Simulation summary

| formula | space group | system | method | result |
|---|---|---|---|---|
| Sc5NiAg4 | P4/mmm | - | DFT-LDA | near-Fermi-level density of states (DOS, window half-width ≈ 0.2 eV) 0.857 states/eV per atom |
| hafnium ruthenium silicide Hf4Ru7Si6 | No. 229 | neutral ruthenium-site vacancy (V_Ru) (6-fold site), 34-atom host supercell | r2SCAN meta-GGA | mean outward displacement of first-shell atoms from the defect site 0.041 Å; maximum atomic displacement in the host lattice 0.081 Å |
| magnesium tantalum nitride Mg2TaN3 | No. 12 | tin at the tantalum position (Sn_Ta), 1 out of 6 | r2SCAN meta-GGA | lattice parameter along the a axis 5.361 Å; lattice parameter b 9.274 Å; c 5.374 Å; average nearest-neighbor distance at the 6-coordinate dopant site 2.183 Å; atomic volume change ΔΩ/Ω_0 0.922 % |
| intermetallic Mg4Pd2GaAl(11-20) surface | No. 187 | 4.4 Å thick layer | GGA-PBEsol | surface formation energy 1.14 J m⁻² |
| TiTaMo2 | P4mm | neutral Ti-on-Mo antisite (8-fold site), 32-atom cell | HSE06 hybrid DFT | near-Fermi-level density of states (DOS, window half-width ≈ 0.4 eV) 0.860 states/eV per atom |
| manganese cobalt boride MnCoB2 | No. 26 | - | r2SCAN meta-GGA | volume per atom 8.0 Å3/atom |
| rhodium nickel silicide RhNiSi4 | No. 166 | - | r2SCAN meta-GGA | E_form -0.43 eV/atom |
| AgAuTe | C2/m | S substituting for Te, 25% S | WC | near-Fermi-level density of states (DOS, window half-width ≈ 0.4 eV) 0.189 states/eV per atom |